Computed values

Q: What does LAK on r2SCAN geometries give for the 60 In atoms in amorphous indium zinc oxide with an atomic In:Zn ratio of 5:1 (quenched structure 6, no defects) (remark: such values missed their lab check, which had only other elements; a learned potential made the glass)?
A: The mean size of the quadrupole coupling C_Q of ¹¹⁵In (over all) is 207 MHz, the mean size of the quadrupole coupling C_Q of ¹¹⁵In (over the 29 bonded to 5 O) is 209 MHz and the mean size of the quadrupole coupling C_Q of ¹¹⁵In (over the 29 bonded to 6 O) is 202 MHz.